{"compound": "N_O + H near the interface of amorphous SiO₂ on amorphous InGaZnO₄", "system": "1.3 Å into the amorphous SiO2 from interface 1", "method": "r2SCAN meta-GGA", "remark": "one site in one model; one charge is only metastable; the passivant doesn't stay bonded at the defect; the same calculation in HSE06 missed its lab check", "thermodynamic transition level ε(+1/0) relative to the valence band maximum of amorphous InGaZnO₄ [eV]": -0.30}